We ran RPBE on rescaled rev-vdW-DF2 geometries on P in place of one Al atom 2.8 Å below the Al-terminated RuAl(100) surface (remark: the same calculation in rev-vdW-DF2 missed its lab check on pure metals) and found that its E_form(P_Al) with respect to PH3(g) − 3/2 H2(g) and solid Al is 0.47 eV and its energy change on moving the impurity to this site from an equivalent site 5.8 Å below the surface is 0.39 eV.
When Zr in place of one Ni atom 0.3 Å below the Ni/Si-terminated NiSi(111) surface (axes b < a < c, Zr relaxes off the site) is calculated with r2SCAN+rVV10 on rescaled rev-vdW-DF2 geometries (remark: the same calculation in rev-vdW-DF2 missed its lab check on pure metals; a host atom moved far off its site), the incorporation energy of Zr in place of Ni with respect to crystalline Zr and ferromagnetic crystalline Ni is -0.33 eV.
We ran rev-vdW-DF2 on Sb in place of one Si atom 4.5 Å below the Si-terminated CoSi2(111) surface (remark: this method missed its lab check on pure metals; the thin clean slab is slightly more stable with its upper planes slid) and found that its E_form(Sb_Si) with respect to SbH3(g) − 3/2 H2(g) and solid Si is 0.25 eV and its energy change on moving the impurity to this site from an equivalent site 6.1 Å below the surface is 0.01 eV.
When Mg substituting for one Ru atom at a depth of 0.7 Å in Ru(10-10) is calculated with rev-vdW-DF2 (remark: this method missed its lab check on pure metals), the Mg-for-Ru substitution energy vs. solid magnesium and ruthenium is -0.48 eV and the energy change on moving the impurity to this site from an equivalent site 4.6 Å below the surface is -1.13 eV.
We ran RPBE on rescaled rev-vdW-DF2 geometries on Ta in place of one Si atom 0.4 Å below the Si-terminated NbSi2(10-12) surface (remark: the same calculation in rev-vdW-DF2 missed its lab check on pure metals) and found that its Ta-for-Si substitution energy vs. solid tantalum and silicon is 1.93 eV and its energy change on moving the impurity to this site from an equivalent site 4.1 Å below the surface is 0.15 eV.
We ran rev-vdW-DF2 on Co substituting for one Al atom at a depth of 2.4 Å in Al(111) (remark: this method missed its lab check on pure metals; a lower magnetic state may have been missed) and found that its formation energy of substitutional Co with respect to elemental solid Al and ferromagnetic bulk Co is -0.39 eV.
When H in place of one Si atom 0.6 Å below the Co/Si-terminated CoSi(100) surface (H sits at the side of the vacancy, whose formation is included) is calculated with BEEF-vdW on rescaled rev-vdW-DF2 geometries (remark: the same calculation in rev-vdW-DF2 missed its lab check on pure metals; the clean slab may be magnetic), the substitution energy (H taken from gaseous ½ H2, Si returned to solid Si) is 2.00 eV.
We ran r2SCAN+rVV10 on rescaled rev-vdW-DF2 geometries on one gallium atom incorporated on the rhodium sublattice of RhAl at 4.3 Å below the Al/Rh-terminated (110) face (remark: the same calculation in rev-vdW-DF2 missed its lab check on pure metals) and found that its E_form(Ga_Rh) with respect to GaH3(g) − 3/2 H2(g) and solid Rh is 1.63 eV.
We ran RPBE on rescaled rev-vdW-DF2 geometries on Mg in place of one Mo atom 4.0 Å below the stepped Mo(321) surface (remark: the same calculation in rev-vdW-DF2 missed its lab check on pure metals) and found that its Mg-for-Mo substitution energy vs. solid magnesium and molybdenum is 0.80 eV.
When Zn in place of one Rh atom in the top plane of the Rh(100) surface is calculated with rev-vdW-DF2 (remark: this method missed its lab check on pure metals), the Zn-for-Rh substitution energy vs. solid zinc and rhodium is -1.10 eV and the energy change on moving the impurity to this site from an equivalent site 3.7 Å below the surface is -0.76 eV.
When the S_Ni substitutional defect 0.7 Å beneath the Ni-terminated (100) surface of δ-Ni2Si (sulfur atom shifts off its nominal site on relaxing, crystal axes b < a < c) is calculated with rev-vdW-DF2 (remark: this method missed its lab check on pure metals; the clean slab may be magnetic; run without spin, though it may be magnetic; metastable, as the impurity lies lower away from the site), the substitution energy with S referenced to gas-phase H2S minus H2 and Ni to ferromagnetic bulk Ni is -0.16 eV.
We ran RPBE on rescaled rev-vdW-DF2 geometries on Mg in place of one Cu atom 3.5 Å below the Al-terminated θ-CuAl2(001) surface (remark: the same calculation in rev-vdW-DF2 missed its lab check on pure metals) and found that its Mg-for-Cu substitution energy vs. solid magnesium and copper is 1.63 eV.
We ran BEEF-vdW on rescaled rev-vdW-DF2 geometries on As in place of one Si atom 0.6 Å below the Si-terminated hexagonal MoSi2(10-11) surface (remark: the same calculation in rev-vdW-DF2 missed its lab check on pure metals) and found that its E_form(As_Si) with respect to AsH3(g) − 3/2 H2(g) and solid Si is -1.10 eV and its energy change on moving the impurity to this site from an equivalent site 4.5 Å below the surface is -1.38 eV.
We ran rev-vdW-DF2 on Hf in place of one Ta atom 3.3 Å below the Si-terminated TaSi2(10-12) surface (remark: this method missed its lab check on pure metals) and found that its Hf-for-Ta substitution energy vs. solid hafnium and tantalum is -0.11 eV and its energy change on moving the impurity to this site from an equivalent site 4.2 Å below the surface is -0.07 eV.
We ran rev-vdW-DF2 on C substituting for one Ti atom at a depth of 4.5 Å in Ti(0001) (C does not stay on-site when relaxed) (remark: this method missed its lab check on pure metals; magnetic, but relaxed without spin; metastable, as a structure with a displaced host atom lies over 1 eV lower) and found that its substitution energy of C for Ti (C referenced to gas-phase CH4 minus 2 H2, Ti to solid Ti) is 2.23 eV.
We ran rev-vdW-DF2 on molybdenum replacing one host atom in the outermost plane of the tungsten (100) surface (remark: this method missed its lab check on pure metals) and found that its Mo-for-W substitution energy vs. solid molybdenum and tungsten is -0.39 eV and its energy change on moving the impurity to this site from an equivalent site 4.6 Å below the surface is -0.35 eV.